First-principles data

r2SCAN+rVV10 run on palladium(II) selenide (100) covered by platinum ditelluride (0001) (remark: this method failed a lab check: work of separation) finished: ideal work of separation (W_sep) = 0.76 J/m²